First-principles data

clean Ru(0001), reaction Ta(NMe2)5 → Ta(NMe2)4* + NMe2* (Ta(NMe2)5 = pentakis(dimethylamido)tantalum) at a full inhibitor layer of aniline (bound by aniline → C6H6N* + ½ H2; 1.9 per nm²), less one molecule per cell,, 1.57 nm² of surface per supercell by r2SCAN+rVV10 (remark: not checked against measurements) => reaction energy (from the separated reactants to the adsorbed products) -1.84 eV
the reaction cyclo[CH(O)CH2CHCHCHCH]* + O* → cyclo[CCH2CH(O)CHCHCH]* + OH* on Mo(110) by r2SCAN+rVV10//rev-vdW-DF2 (remark: not checked against measurements) => reaction energy (each species adsorbed separately) 0.74 eV
amorphous Al2O3 with 7.2 OH per nm², reaction [C8H17S]* + MoO2Cl2 → Cl* + [C8H17S]MoO2Cl at a full inhibitor layer of 1-octanethiol (bound by OctSH + OH* → C8H17S* + H2O; 4.5 per nm²), less one molecule per cell,, 1.11 nm² cell by rev-vdW-DF2//r2SCAN+rVV10 (remark: not checked against measurements; one patch of a glass that a learned potential made; the slab has a lower form) => reaction energy (from the separated reactants to the adsorbed products) -0.67 eV, reaction energy (from the separated reactants to the separated products) 0.48 eV
reaction Ru(dmbd)(CO)3* → Ru(CH3C(CH2)C(CH2)CH2)(CO)3* + H* on Ru/Si-terminated CsCl-type RuSi(110), dmbd: 2,3-dimethylbutadiene by optB88-vdW//rev-vdW-DF2 (remark: this method puts whole depositions too far uphill) => reaction energy (each species adsorbed separately) -0.90 eV
HCHO* dissociation to HCO* + H* at the (110) surface of tungsten by RPBE//rev-vdW-DF2 (remark: not checked against measurements) => reaction energy (each species adsorbed separately) -0.58 eV
CH<sub>3</sub>CH<sub>2</sub>CH* dissociation to CH<sub>3</sub>CH<sub>2</sub>C* + H* on the Al<sub>3</sub>Sc(111) surface exposing both Al and Sc by r2SCAN+rVV10//rev-vdW-DF2 (remark: not checked against measurements) => reaction energy (each species adsorbed separately) 0.64 eV
otherwise clean Si0.5Ge0.5(001)-2×1, strained to the lattice of Si (−2.0%), reaction SiH2CH3* → SiH(CH3)* + H* (decomposition of an adsorbed fragment; the group's H moves to a surface Si atom that is three or more bonds from its site, and its Si atom bonds to a surface Ge atom that is two bonds from its site) at the two atoms of one dimer (Si-SiH2CH3 and Si-H), 2.36 nm² cell by r2SCAN+rVV10 (remark: not checked against measurements; a state with two lone dangling bonds may have a lower, spin-polarized form; one random arrangement of the alloy) => reaction energy -0.30 eV
CH<sub>3</sub>CCH* → CH<sub>3</sub>CC* + H* on the Al-terminated RuAl(100) surface by r2SCAN+rVV10//rev-vdW-DF2 (remark: not checked against measurements; the program warned about an electronic state) => reaction energy (each species adsorbed separately) 0.44 eV
dissociation of adsorbed MoH into adsorbed Mo and H on Si-terminated hexagonal MoSi<sub>2</sub>(10-11) by RPBE//rev-vdW-DF2 (remark: this method puts whole depositions too far uphill) => reaction energy (each species adsorbed separately) -0.13 eV
β-Si<sub>3</sub>N<sub>4</sub>(0001) with surface group densities of 6.0 nm⁻² (OH) and 6.0 nm⁻² (NH), reaction O-H* + Ru(acac)3 → O-Ru(acac)2* + Hacac (Ru(acac)3 = tris(acetylacetonato)ruthenium), 1.50 nm² of surface per supercell by r2SCAN+rVV10 (remark: not checked against measurements; the slab has a lower form) => reaction energy (from the separated reactants to the adsorbed products) -0.86 eV, reaction energy (from the separated reactants to the separated products) 0.54 eV, desorption energy of the gaseous product 1.40 eV
process Al(Me-amd)(C<sub>2</sub>H<sub>5</sub>)<sub>2</sub>_ad → Al(Me-amd)(C<sub>2</sub>H<sub>5</sub>)_ad + C<sub>2</sub>H<sub>5</sub>_ad on the Al/Ni-terminated NiAl(110) slab, Me-amd: N,N'-dimethylacetamidinate by optB88-vdW//rev-vdW-DF2 (remark: this method puts whole depositions too far uphill) => reaction energy (each species adsorbed separately) 0.01 eV
Si(100) 2×1 with both atoms of every dimer bearing one Cl, etch step (*Ge)2SiCl2 → the surface without it + SiCl2(g) (SiCl2 leaving; once the site has reacted with 1 Cl2; Ge in place of two of the site's Si neighbours), periodic surface cell, 1.18 nm² in area by RPBE//r2SCAN+rVV10 (remark: r2SCAN+rVV10 missed its lab check on desorption; includes the strain of a crowded layer) => reaction energy (to the separated products) -0.77 eV, desorption energy of the gaseous product -0.26 eV
the reaction SiCl2I* → SiCl2* + I* on Si-terminated NiSi2(111) by RPBE//rev-vdW-DF2 (remark: not checked against measurements) => reaction energy (each species adsorbed separately) -0.08 eV
clean Ir(111), reaction Br* + H* → HBr (ligand's removal by adsorbed hydrogen; following HBr → Br* + H*), slab model with a 1.02 nm² lateral cell by RPBE//r2SCAN+rVV10 (remark: not checked against measurements) => reaction energy (to the separated products) 0.98 eV, reaction energy (to the adsorbed products, before desorption) 1.18 eV, desorption energy of the gaseous product -0.20 eV
SiH<sub>3</sub>SiHSiH<sub>3</sub>(ads) → SiH<sub>3</sub>SiH(ads) + SiH<sub>3</sub>(ads) on δ-Ni<sub>2</sub>Si(100) with Ni termination, axes b < a < c by r2SCAN+rVV10//rev-vdW-DF2 (remark: not checked against measurements; a bond is so stretched that an adsorbate may be little more than its pieces) => reaction energy (each species adsorbed separately) -0.48 eV
HCO* dissociation to CO* + H* on the NiSi(111) surface exposing both Ni and Si by r2SCAN+rVV10//rev-vdW-DF2 (remark: not checked against measurements) => reaction energy (each species adsorbed separately) 0.63 eV
RhCl₃ + H → RhCl₂ + HCl reaction with all species adsorbed on Rh(111) by rev-vdW-DF2 (remark: this method puts whole depositions too far uphill) => reaction energy (each species adsorbed separately) 1.20 eV
the reaction C2H5* → CH3CH* + H* on Co(0001) by rev-vdW-DF2 (remark: not checked against measurements) => reaction energy (each species adsorbed separately) -0.19 eV
clean TiN(100), reaction BuNH2 → C4H10N* + H* (by C-H scission, with the H going to the surface's N; BuNH2 = butylamine), 1.16 nm² of surface per supercell by RPBE//r2SCAN+rVV10 (remark: not checked against measurements) => reaction energy (from the separated reactants to the adsorbed products) 1.50 eV
elementary step Ti(C<sub>2</sub>H<sub>5</sub>)(CH<sub>3</sub>)Cl<sub>2</sub>* + H* ⟶ Ti(CH<sub>3</sub>)Cl<sub>2</sub>* + C<sub>2</sub>H<sub>6</sub>* on Al-terminated γ-phase TiAl(110) by r2SCAN+rVV10//rev-vdW-DF2 (remark: this method puts whole depositions too far uphill; the energy of spin polarization is rev-vdW-DF2's; the slab's lower magnetic state isn't used) => reaction energy (each species adsorbed separately) 0.28 eV
clean Cu(111), reaction Hf(NMe2)4 → C8H23HfN4* + H* (by C-H scission; Hf(NMe2)4 = tetrakis(dimethylamido)hafnium) at a full inhibitor layer of thiophene (bound by thiophene → C4H3S* + ½ H2; 4.7 per nm²), 1.48 nm² of surface per supercell by r2SCAN+rVV10 (remark: not checked against measurements; a product has no bond to the surface, and might desorb; the inhibitors move aside, over an unknown barrier) => reaction energy (from the separated reactants to the adsorbed products) 0.80 eV
the reaction Al(CH3CH(CH2)CH3)3Br* → Al(CH3CH(CH2)CH3)3* + Br* on Al-terminated Al3Ta(110) by optB88-vdW//rev-vdW-DF2 (remark: this method puts whole depositions too far uphill) => reaction energy (each species adsorbed separately) 0.12 eV
SiClF* dissociation to SiCl* + F* on the CoSi(100) surface exposing both Co and Si by optB88-vdW//rev-vdW-DF2 (remark: not checked against measurements) => reaction energy (each species adsorbed separately) 0.21 eV
amorphous SiOCN with 11% H (modelled as Si40O40N18C10H14), reaction Si-C + H2O → Si-OH + H-C of one molecule with one Si-C bond, lowest found in a search over such bonds by PBE0-D3(BJ) on r2SCAN+rVV10 geometries (remark: the same calculation in r2SCAN+rVV10 missed its lab check on reaction energies; the glass is a bond-switching model) => reaction energy (from the free gas and the empty glass, negative if favourable) -3.19 eV
surface reaction CNH(a) → CN(a) + H(a) on the N termination of ε-TaN(10-11) by rev-vdW-DF2 (remark: not checked against measurements) => reaction energy (each species adsorbed separately) -0.71 eV
elementary step Si<sub>2</sub>_ads → 2 Si_ads at the Al-terminated Al<sub>3</sub>Ti(110) surface by r2SCAN+rVV10//rev-vdW-DF2 (remark: not checked against measurements) => reaction energy (each species adsorbed separately) -0.22 eV
CH<sub>3</sub>C(CH)O* → CH<sub>3</sub>CCH* + O* on the Si-terminated CoSi<sub>2</sub>(111) surface by rev-vdW-DF2 (remark: not checked against measurements) => reaction energy (each species adsorbed separately) 0.14 eV
non-crystalline Y<sub>2</sub>O<sub>3</sub>, reaction Y-O + H2O → Y-OH + H-O of one molecule with one Y-O bond, at one representative 2.49 Å Y–O bond, attacked Y coordinated by 5 O, leaving O by 4 Y at 102°, 114° and 115° to that bond by PBE0-D3(BJ) on r2SCAN+rVV10 geometries (remark: the same calculation in r2SCAN+rVV10 missed its lab check on reaction energies; a learned potential made the glass; other bonds change too; the search is unsure in glasses with a metal; the molecule falls apart with no barrier; the attacked bond doesn't fully break) => reaction energy (from the free gas and the empty glass, negative if favourable) 0.42 eV
amorphous Ta2O5 with 4.7 OH per nm², reaction O-H* + Ru(EtCp)(NC4H4) → O-Ru(NC4H4)* + EtCpH (Ru(EtCp)(NC4H4) = (ethylcyclopentadienyl)(pyrrolyl)ruthenium), 1.27 nm² cell by r2SCAN+rVV10 (remark: not checked against measurements; one patch of a glass that a learned potential made; the slab has a lower form) => reaction energy (from the separated reactants to the adsorbed products) -0.45 eV, reaction energy (from the separated reactants to the separated products) 1.14 eV, desorption energy of the gaseous product 1.59 eV
non-crystalline SiO<sub>2</sub>, reaction Si-O + H2S → Si-SH + H-O of one molecule with one Si-O bond, minimum from a search over such bonds by r2SCAN+rVV10 (remark: this method missed its lab check on reaction energies; a learned potential made the glass) => reaction energy (from the free gas and the empty glass, negative if favourable) -0.04 eV
MoO(NH<sub>2</sub>)Cl<sub>3</sub>_ads → MoOCl<sub>3</sub>_ads + NH<sub>2</sub>_ads on Mo<sub>2</sub>N(001) (β phase, Mo/N surface termination) by rev-vdW-DF2 (remark: this method puts whole depositions too far uphill) => reaction energy (each species adsorbed separately) -0.22 eV
MoOI<sub>4</sub>* → MoOI<sub>3</sub>* + I* on the Si-terminated Mo<sub>3</sub>Si(110) surface by optB88-vdW//rev-vdW-DF2 (remark: this method puts whole depositions too far uphill) => reaction energy (each species adsorbed separately) -1.08 eV